Calculated properties

[r2SCAN on r2SCAN+rVV10 geometries] Se-doped 2H-MoS2 (P63/mmc, 6.25% of S sites substituted, 2.3×10²¹ cm⁻³), bulk layered crystal, periodic array of neutral dopants, at the undoped r2SCAN+rVV10 lattice, no spin-orbit coupling (remark: not checked against measurements): doped-to-undoped conduction band velocity ratio at the filling level for one electron per dopant, corrected for supercell band folding = 1.04, spectral weight of the unfolded conduction band at the hypothetical EF for n = N_dopant = 98 %, Se character of the conduction band at the Fermi level corresponding to one electron per dopant = 2.3 %, projected weight of the undoped conduction band on the atom to be replaced, at the level one electron per dopant would reach = 1.8 %
[optB88-vdW on rev-vdW-DF2 geometries] bare Re(0001), ordered monolayer of the amine C8H19N (R-NH2 → RNH2*, R = octyl), 5.08 molecules per nm², 1 per cell (remark: not checked against measurements): energy of reaction per attached molecule starting from the unfunctionalised substrate and the gas (negative if downhill) = -1.74 eV
[LAK on r2SCAN geometries] In-doped Si (Fd-3m, 3.9×10²⁰ cm⁻³, 0.781 at.% substitutional In), periodic array of neutral dopants, at the undoped r2SCAN lattice, no spin-orbit coupling (remark: not checked against measurements): valence-band shift ΔEv relative to the undoped crystal, aligned at the host cores = 0.164 eV, valence-band-edge spectral weight after doping = 74 %, proportion of the VBM wavefunction residing on In = 9.2 %, CBM energy of the doped crystal relative to the pristine CBM, after alignment at the host cores = 0.026 eV, conduction-band-edge spectral weight after doping = 99 %, In character at the bottom of the conduction band = 0.6 %
[HSE06-D3(BJ)//r2SCAN+rVV10 with a ωB97M-V cluster correction] β-phase Si3N4(0001) at coverages of 6.0 NH2 nm⁻² and 6.0 NH nm⁻², reaction N-Al(NH2)(OiPr)* + NH3 → N-Al(NH2)2* + iPrOH (co-reactant's ligand exchange; following N-H* + AlMe2(OiPr) → N-AlMe(OiPr)* + CH4 and then N-AlMe(OiPr)* + NH3 → N-Al(NH2)(OiPr)* + CH4; the grafted Al is bonded to one N and two NH2 of the surface), 1.50 nm² cell (remark: r2SCAN+rVV10 missed its lab check on barriers): TS energy relative to isolated reactants = 1.12 eV, Ea,rev (from adsorbed products) = 0.77 eV
[LAK on r2SCAN geometries] Ga-Zn-O in the amorphous phase (Ga:Zn at. ratio 1:5), O atom (neighbours Zn at 1.92 Å (which has 4 O), Zn at 1.93 Å (4 O), Zn at 2.00 Å (4 O), Zn at 2.03 Å (3 O); 6.33 Å from the defect) at an O vacancy holding one H (charge 0; as H on metal; the missing O was bonded to 2 Ga and 1 Zn; nearest metals Ga at 1.9 Å, Ga at 2.1 Å, Zn at 2.5 Å, Zn at 2.8 Å and Zn at 2.8 Å) (remark: a learned potential made the glass; it may ionize in a larger cell; this form is never the stable one in HSE06): s-like net spin within the atom's PAW radius = 0.008 electrons, α minus β p-electron population in the atom's PAW sphere = 0.045 electrons
[r2SCAN ΔSCF on HSE06 geometries] HfO2 layer on the (001) surface of silicon, Hf atom (bonded to 6 O at 2.00 to 2.21 Å; 3.8 Å from the defect's centre; 5.6 Å into the amorphous HfO2 from the interface) at an O vacancy (charge 0; 6.6 Å into the amorphous HfO2 from the interface) in a stack (remark: atoms' shifts narrowly missed their lab check; one small model of the interface; the frozen core made Hf's shifts 21% too large in test molecules): Hf 4f BE shift vs. the same atom without the defect = -0.02 eV
[PBEsol on HSE06 geometries] monoclinic zirconium dioxide, C_O–Y_Zr pair, charge 0, spin 1/2, on the O site with 3 Zr at a mean 2.09 Å, about C1 symmetry, nucleus: Zr with 7 O at 2.04 to 2.28 Å, 3.17 Å from the atom with the most spin: quadrupolar coupling constant of ⁹¹Zr = -29.4 MHz, ∫(ρ↑ − ρ↓) dV over the atom's Voronoi cell = 0.015 electrons
[HSE06-D3(BJ)//r2SCAN+rVV10] fluorinated β-Ga2O3(010), with 11.6 F per nm², ligand transfer F* + AlCl3 → Cl* + AlFCl2, which hands Cl to a top Ga atom (originally bonded to 3 F and 2 O), 1.37 nm² cell (remark: r2SCAN+rVV10 missed its lab check on barriers; a higher saddle may lie on the way; a more strongly bound state lies off this path; the surface is metastable, as it has a lower form): overall barrier including desorption (largest rise from any state to a later one) = 1.90 eV
[r2SCAN+rVV10] freestanding (001)-oriented antipolar Pbca HfO2 thin film with a thickness of 6 cation layers, indexed on a 10.0 × 5.2 × 5.0 Å cell, bare, doped with 1 La for Hf and 1 interstitial H per 52 Å² cell, dopants in the middle layers (remark: not checked against measurements; the k-mesh can miss a band edge): IE (higher-E_vac face) = 7.09 eV, IE (lower-E_vac face) = 6.12 eV, electron affinity of the surface with the higher vacuum level = 3.18 eV, electron affinity of the surface with the lower vacuum level = 2.22 eV, calculated bandgap (counting any surface states) = 3.9 eV
[HSE] Al7BN8 (Cm), Cr_Al, an ordered alloy, on the 4b site with 4 N neighbours at a mean 1.90 Å (remark: less sure for a partly filled d or f shell; a charge may not be stable; the host's gap may be too narrow; this method missed its lab check): ε(2+/3+) − Ev = 0.24 eV, Ec − ε(2+/3+) = 4.81 eV
[GGA-PBEsol] an SnS-type monolayer of PbSnSSe (Sn and Se above, Pb and S below), in a form with no polar shift, on its own relaxed lattice (remark: not checked against measurements; it has no polar well): energy measured from that of the polar phase = 0.01 meV per 4-atom cell
[r²SCAN] gallium arsenide, Ga_As–H_i pair, charge -1, Cs symmetry, local vibrational mode: the 2nd highest of 3 (remark: the cell may be too small): mode kinetic energy fraction on the defect H = 0.96, squared amplitude of the normalized mass-weighted eigenvector on a Ga atom 1.62 Å from the defect H = 0.02, displacement angle θ relative to ⟨111⟩ (defect H) = 18 degrees
[LAK on r2SCAN geometries] Ga-Zn-O in the amorphous phase (Ga:Zn at. ratio 1:1), O atom (of a hydroxyl; neighbours Ga at 1.88 Å (which has 4 O), Zn at 1.99 Å (4 O); H at 0.985 Å; 0.99 Å from the defect) at interstitial H (charge -1; as a hydroxyl; nearest metals Zn at 2.4 Å, Ga at 2.5 Å, Ga at 2.6 Å, Zn at 2.6 Å and Ga at 2.9 Å) (remark: such values missed their lab check; a learned potential made the glass; metals trap two of the electrons): C_Q(¹⁷O) = 6.51 MHz, asymmetry parameter η of the electric field gradient tensor = 0.84
[a mean-field microkinetic model on r2SCAN+rVV10//rev-vdW-DF2 (worse than guessing on published processes)] Ni grown by thermal ALD on Ni(111) with the Ni(Me-amd)2/HI/H2 sequence, doses: 10 Pa for 2 s then 100 Pa for 10 s then 100 Pa for 10 s, with 5 s purges, Me-amd: N,N'-dimethylacetamidinate (remark: this model missed its lab check; the model has no sink for the precursor's carbon, so any that stays limits growth; self-limited growth): net Ni gain per ALD cycle at a substrate temperature of 300 °C = 0.43 atoms/nm²
[r²SCAN] A-lanthana, Cu_La, charge 0: O Bader charge averaged over 4 atoms located 2.0 Å from the center of the defect = -1.21 e, Bader effective charge of an individual O atom at a distance of 2.9 Å from the defect center = -1.33 e, O Bader charge averaged over 2 atoms located 3.4 Å from the center of the defect = -1.41 e, La Bader charge averaged over 4 atoms located 3.6 Å from the center of the defect = 2.09 e, Bader effective charge of an individual La atom at a distance of 3.7 Å from the defect center = 2.12 e, Bader effective charge of an individual O atom at a distance of 3.9 Å from the defect center = -1.37 e
[rev-vdW-DF2] α-cristobalite SiO2(101) with a single-silanol density of 4.9 nm⁻², band of the O-H stretch of OH bonded to Si (one mode per cell) at the reacting site after the step O-HfI3* + NH3 → O-HfI2(NH2)* + HI (earlier: HfI4 binds at O-H and loses I as HI), 1.6 nm² cell (remark: not checked against measurements; the product may have lower forms): infrared band strength per cell for out-of-plane polarisation = 4.5 km/mol
[HSE06 ΔSCF on r2SCAN+rVV10 geometries] silicon (100) surface (2×1) whose dimers each carry one hydrogen atom and one OH group, with all the groups on the same side of the row, C atom (bonded to 3 H and N; one of 4 alike) of intact adsorbed Hf(NEtMe)4, coverage 0.42 per nm² (remark: not checked against measurements; the surface is metastable, as it has a lower form; at best metastable, as a reacted form is lower): core-level shift of C 1s, referenced to C bonded to 3 H and N in isolated Hf(NEtMe)4, mean of 4 such atoms = -1.01 eV
[optB86b-vdW on r2SCAN geometries] Ti2AlN (P63/mmc), V migration by the vacancy mechanism, on Al's site, paired with a vacancy of Al (remark: not checked against measurements): binding energy of the solute–vacancy pair (positive values mean binding) = -0.01 eV
[G0W0@ωB97X-D3(BJ)//ωB97X-D3(BJ)] gaseous Sn(vinyl)4, name: tetravinyltin (remark: not checked against measurements): binding energy of the occupied level numbered 8 from the HOMO, degenerate sets counted once = 15.5 eV, binding energy of the occupied level numbered 9 from the HOMO, degenerate sets counted once = 16.4 eV, binding energy of the occupied level numbered 10 from the HOMO, degenerate sets counted once = 18.6 eV, binding energy of the occupied level numbered 11 from the HOMO, degenerate sets counted once = 19.1 eV, binding energy of the occupied level numbered 12 from the HOMO, degenerate sets counted once = 23.9 eV
[HSE] 3C-silicon carbide, Cr_Si, 3C polytype, charge +1, spin 1/2, about D2d symmetry, nucleus: Si with 4 C at 1.88 to 1.92 Å, 3.09 Å from the atom with the most spin, mean of 4 alike (remark: the isotropic part lacks core polarization): ²⁹Si principal hyperfine coupling constant (smallest in magnitude) = -2.58 MHz, ²⁹Si principal hyperfine coupling constant (intermediate in magnitude) = -4.63 MHz, ²⁹Si A-tensor eigenvalue of greatest magnitude = -5.50 MHz
[r2SCAN ΔSCF on r2SCAN+rVV10 geometries] pristine tungsten (110) substrate, N atom (bonded to 2 C and Hf) of intact adsorbed Hf(NEtMe)4, coverage 0.67 per nm² (remark: not checked against measurements): initial-state part of the N 1s shift (relative to N bonded to 2 C and Hf in gaseous Hf(NEtMe)4, after adding the adsorbate-free surface's work function) = 1.77 eV
[HSE06 on r2SCAN geometries] In-Ga-O in the amorphous phase (In:Ga at. ratio 1:5), In atom (bonded to 6 O; 3.68 Å from the defect) at an O vacancy holding one H (charge +1; as H on metal; the missing O was bonded to 3 Ga; nearest metals Ga at 1.7 Å, Ga at 2.1 Å, Ga at 2.2 Å, Ga at 3.4 Å and Ga at 3.6 Å) (remark: such values missed their lab check, which had only other elements; a learned potential made the glass; the structure isn't a minimum in HSE06): C_Q(¹¹⁵In) = 94 MHz
[r2SCAN+rVV10] wurtzite AlN with Mg on 12.5% of the cation sites and Ge on 12.5% of the cation sites, stress-free, one quasi-random Al36Mg6Ge6N48 cell, uniform polarization reversal through the layered hexagonal structure: average volume per cation in the transition-state structure = 20.18 Å^3, c/a at the transition state = 1.290, calculated bandgap (at the transition state) = 2.6 eV
[r2SCAN+rVV10] clean m-HfO2(001), F atom (in BF2; bonded to B, and to Hf of the surface) of reacted BF3 (split into BF2 (on Hf and O) and F (on Hf)), coverage 0.95 per nm² (remark: the surface is metastable, as it has a lower form; other products may be lower): F-B bond distance = 1.55 Å, interatomic distance of the F-Hf bond (adsorbate to substrate) = 2.12 Å, z coordinate relative to the highest non-hydrogen atom of the slab without adsorbate = 0.5 Å
[optB88-vdW//rev-vdW-DF2] the reaction SiH2Cl2* → SiHCl2* + H* on Ni-terminated δ-Ni2Si(100) (axes b < a < c) precovered with 5.7 CO per nm², 1.05 nm² cell (remark: the same calculation in rev-vdW-DF2 missed its lab check on clean surfaces' barriers; the layer rearranges into a higher form than its reference, and a lower one may exist): Ea of the reverse step, with the products adsorbed apart as the reference = 0.11 eV, TS energy vs. gas-phase reactant = -1.21 eV, ΔETS relative to the clean surface (gas-phase reference for both) = 0.43 eV
[r²SCAN] zirconium disilicide (Cmcm), vanadium-on-zirconium substitution: net Bader charge of vanadium = 0.99 e, magnetic moment on the V atom = 0.93 μB, defect relaxation volume = -9.0 Å^3, closest V-Si contact = 2.66 Å
[ωB97M-V/SMD//B3LYP-D4] first transition state (TS1) along the pathway by which H3PO4 breaks the Sn–O bond of Sn(OH)3-OSn(OH)3 (a cluster representing SnO2) in water, no further explicit waters, etchant at 1 mol/L, a path on which the metal first binds the new group; at this point: Sn-O forms and H transfer: Sn(central)–O(leaving) Wiberg index = 0.68, IAO partial charge of the central Sn = 2.00 e, IAO atomic charge on the departing O atom = -1.01 e, Wiberg bond index (WBI) for the incipient Sn–O bond = 0.25
[GGA-PBEsol] hcp Co (P63/mmc), Pd migration by the vacancy mechanism, path: the lowest for long-range travel, on Co's site, paired with a vacancy of Co: migration barrier = 1.05 eV
[r²SCAN] intermetallic Mo3Al (Pm-3n), vanadium-on-aluminum substitution: net Bader charge of vanadium = 0.73 e, magnetic moment on the V atom = 0 μB, defect relaxation volume = 0.7 Å^3, closest V-Mo contact = 2.75 Å
[r2SCAN molecular dynamics] AlN(10-10) with one NH2 on each top Al and one H on each top N, recoil ejection of Al(NH2) from the surface, kick along the outward normal to the group Al(NH2) as a whole, which has 3 Al-N bonds to the surface and whose Al lies 2.49 Å below the highest atom, 0.93 nm² cell at 0 K (remark: not checked against measurements; may be off, as the trajectory didn't conserve energy well; the threshold for a recoil of one of its atoms alone could be quite different): critical recoil energy = 16.8 eV, recoil-threshold to frozen-atom-removal energy ratio = 1.74
[PBE0-D3(BJ)/SMD//B3LYP-D4 with 12 explicit outer waters] deprotonation of [As(C3H3O4)(OH)2] to [As(C3H2O4)(OH)2]⁻ and H⁺ in aqueous solution, ligand, in any protonation state: malonate (remark: the same calculation in ωB97M-V/SMD missed its lab check; the method's mean absolute error on like measurements is 2.2 log units): dissociation constant (pKa, 25 °C) = 0.9
[GGA-PBEsol] rock salt AlN with Li on 4.17% of the cation sites and Hf on 8.33% of the cation sites, stress-free, one quasi-random Al42Hf4Li2N48 cell (remark: the same calculation in r2SCAN+rVV10 missed its lab check): energy referenced to the wurtzite polymorph = 146.3 meV per formula unit